Computed values

r2SCAN+rVV10 predicts that rhombohedral Y8Sn3GeTe4 (space group R-3m, No. 166) has a Vzz at the Sn nucleus of 1.96 ×10²¹ V/m², an asymmetry parameter η of the Sn EFG tensor of 0.58, a Vzz at the Ge nucleus of 1.08 ×10²¹ V/m², an asymmetry parameter η of the Ge EFG tensor of 0.00, an absolute value of the nuclear quadrupole coupling constant of germanium of 5.11 MHz and a highest NQR transition frequency for Ge of 0.851 MHz. r2SCAN+rVV10 gives monoclinic Ba6Sb2PN (space group P21/c, No. 14) a Vzz at the Sb nucleus of -4.20 ×10²¹ V/m², an asymmetry parameter η of the Sb EFG tensor of 0.87, an absolute value of the nuclear quadrupole coupling constant of antimony of 55.2 MHz, a highest NQR transition frequency for Sb of 14.9 MHz, a Vzz at the P nucleus of 0.98 ×10²¹ V/m² and an asymmetry parameter η of the P EFG tensor of 0.55. r2SCAN+rVV10 gives orthorhombic Ba2ZnAsP (space group Pmmn, No. 59) a Vzz at the P nucleus of 4.88 ×10²¹ V/m² and an asymmetry parameter η of the P EFG tensor of 0.02. r²SCAN predicts that orthorhombic W2PdPt3 (space group Pmm2, No. 25) has a Vzz at the Pd nucleus of -3.13 ×10²¹ V/m², an asymmetry parameter η of the Pd EFG tensor of 0.51, an absolute value of the nuclear quadrupole coupling constant of palladium of 50.0 MHz and a highest NQR transition frequency for Pd of 14.3 MHz.